First-principles data

crystal & space group & case & theory & remark & result \\
\hline
LaNiP & P63/mmc & r2SCAN structure & r2SCAN + Boltzmann transport with a constant mean free path & this method missed its lab check; the bands' parts of the mean Hall coefficient nearly cancel, so unequal scattering could change even its sign; so anisotropic that a polycrystal's value can lie far from the mean & initial slope dρ_H/dB of the ordinary Hall resistivity for B ∥ a at 295 K (negative if electron-like) 0.672 ×10⁻¹⁰ m³/C; ordinary part of the weak-field Hall coefficient at 295 K for H//c (RH < 0 if electron-like) 0.014 ×10⁻¹⁰ m³/C; orientationally averaged weak-field ordinary Hall coefficient at 295 K 0.453 ×10⁻¹⁰ m³/C \\
SrAu2 & Imma & r2SCAN-relaxed structure, a < b < c & r2SCAN + Boltzmann transport with a constant mean free path & this method missed its lab check & initial slope dρ_H/dB of the ordinary Hall resistivity for B ∥ a at 295 K (negative if electron-like) -3.54 ×10⁻¹⁰ m³/C; ordinary Hall coefficient R0 at 295 K in a weak field parallel to b (negative for electron-like carriers) -1.62 ×10⁻¹⁰ m³/C; ordinary part of the weak-field Hall coefficient at 295 K for H//c (RH < 0 if electron-like) -3.93 ×10⁻¹⁰ m³/C; orientationally averaged weak-field ordinary Hall coefficient at 295 K -3.03 ×10⁻¹⁰ m³/C \\